DFT results

crystal  case  functional  remark  principal ¹¹B hyperfine value (smallest in size) [MHz]  principal ¹¹B hyperfine value (middle in size) [MHz]  principal ¹¹B hyperfine value (largest in size) [MHz]  core-polarization part of the isotropic ¹¹B hyperfine coupling [MHz]
zinc-blende boron nitride  nearest-neighbor Va(B)–Va(N) pair, charge -1, spin 1/2, about Cs symmetry, nucleus: B with 4 N at 1.52 to 1.59 Å, 1.52 Å from the atom with the most spin, mean of 2 alike  HSE  in a test radical the isotropic part was over 25% off the all-electron value  -11.7  -20.3  -20.9  1.79